With PBE0-D3(BJ)//ωB97X-D3(BJ), we obtain for AlF₃ + AlCl₃ → AlClF₂ + AlCl₂F (gas-phase ligand exchange) (remark: not checked against measurements) a ΔH$_r$(T = 298 K) of -0.2 kJ/mol.

Calculations on MoO₂I₂ + AlCl₃ → MoO₂ClI + AlCl₂I (gas-phase ligand exchange) with r2SCAN-D4//ωB97X-D3(BJ) (remark: not checked against measurements) yield a ΔH$_r$(T = 298 K) of 12.6 kJ/mol.

With ωB97M-V//ωB97X-D3(BJ), we obtain for the gas-phase reaction MoOF4 + Si(NH2)4 → MoO(NH2)F3 + SiF(NH2)3 (second reactant: a molecular model of an amino group; surface modeled: silicon nitride) (remark: not checked against measurements) a ΔH$_r$(T = 298 K) of -43.0 kJ/mol, a reaction free energy ΔG at 100 °C and 1 bar of -56.7 kJ/mol, a reaction free energy ΔG at 200 °C and 1 bar of -60.0 kJ/mol, a reaction free energy ΔG at 300 °C and 1 bar of -63.3 kJ/mol and a reaction free energy ΔG at 400 °C and 1 bar of -66.5 kJ/mol.

Calculations on the gas-phase ligand-exchange reaction SiH(CH$_3$)$_3$ + AlH$_3$ → SiH$_2$(CH$_3$)$_2$ + AlH$_2$(CH$_3$) with PBE0-D3(BJ)//ωB97X-D3(BJ) (remark: not checked against measurements) yield a ΔH$_r$(T = 298 K) of 0.3 kJ/mol.